Formula & Symmetry & Case & Theory & Result & experiment \\
\hline
BaBi$_2$O$_6$ & P-31m & - & r2SCAN's bands fitted to HSE06's (with spin-orbit coupling) & band gap used in the calculation (HSE06 with spin-orbit coupling) 2.87 eV & - \\
Ba$_2$AsCl & R-3m & - & r2SCAN+rVV10 & BTE-calculated LTC along the a axis at 300 K using r2SCAN 2.56 W m⁻¹ K⁻¹; κ$_{lat}$,b (300 K, BTE, r2SCAN) 2.56 W m⁻¹ K⁻¹; lattice thermal conductivity κ$_L$ in the c direction at 300 K from the phonon BTE with the r2SCAN functional 1.26 W m⁻¹ K⁻¹; cutoff MFP giving half of the total lattice thermal conductivity at 300 K by the BTE with the r2SCAN meta-GGA 13.8 nm; directionally averaged lattice thermal conductivity κ$_l$ at 300 K for a monoisotopic composition (Peierls–Boltzmann equation, r2SCAN) 2.14 W m⁻¹ K⁻¹; r2SCAN BTE 4ph share of heat-carrying phonon scattering at T = 300 K 14.5 % & - \\
Sc2TeO6 & P321 & - & hybrid DFT (HSE06) & theoretical smallest direct gap 5.16 eV; theoretical fundamental gap including spin–orbit effects 5.05 eV; crystal density 4.90 g/cm³; decomposition energy (negative if stable) -89 meV per atom & - \\
Zr$_5$CoSb$_3$ & P6$_3$/mcm & - & DFT (r2SCAN) & formation energy from the elements -0.73 eV atom⁻¹ & - \\
CuMg$_2$AlSe$_4$ & Pmn2$_1$ & temperature: 300 & Boltzmann equation in r2SCAN & r2SCAN direction-averaged lattice thermal conductivity κ$_L$ at 300 K 4.5 W m⁻¹ K⁻¹; smallest principal value of the lattice thermal conductivity tensor at 300 K from the Boltzmann transport equation with r²SCAN 4.19 W m⁻¹ K⁻¹; κ$_L$,max/κ$_L$,min at 300 K (r2SCAN, BTE) 1.19; average frequency-normalised phonon linewidth at 300 K (Boltzmann transport, r2SCAN) 1.85 %; relative coherence contribution to the lattice thermal conductivity at 300 K (BTE, r2SCAN) 3.04 % & - \\
In2V2O7 & C2/m & - & derived from Berry phases for the Born charges (r2SCAN) & largest principal Born effective charge of V 4.35 e & - \\
Y$_2$CoAl$_8$ & P4/mmm & wavelength: 633, thickness: 10 & DFT (r2SCAN) & lowest principal plasma energy 2.73 eV; second-highest principal plasma energy divided by the highest 1; reflectivity at 633 nm 55 %; plasmonic figure of merit −ε′/ε″ at 633 nm 0.00; color coordinate L* 79; a* (redness/greenness) -1 & - \\
Sb2OS2 & P4/nmm & - & rev-vdW-DF2 & crystal density 5.31 g/cm³; decomposition energy (negative if stable) 33 meV per atom & Sb2OS2 (kermesite, P-1): density = 4.68 g/cm³ (specific gravity) \\